Calculated properties

crystal  symmetry  case  functional  remark  isotropic ²⁷Al hyperfine coupling a [MHz]  axial ²⁷Al hyperfine coupling b (A∥ = a + 2b) [MHz]
wurtzite AlN  P63mc  Zr on Al's site next to Zr on Al's site, charge +1, spin 1/2, about Cs symmetry, nucleus: Al with 4 N at 1.86 to 1.91 Å, 3.11 Å from the atom with the most spin  DD-PBE0 on HSE06 geometries  the isotropic part lacks core polarization  -5.35  2.98
alpha-alumina  R-3c, no. 167  substitutional Cl impurity at the O site complexed with a substitutional La impurity at the Al site, charge 0, spin 1/2, about C1 symmetry, nucleus: Al with 6 O at 1.80 to 2.03 Å, 4.9 Å from the atom with the most spin  r²SCAN on HSE06 geometries  this charge is never the stable one; the isotropic part lacks core polarization  43.8  1.16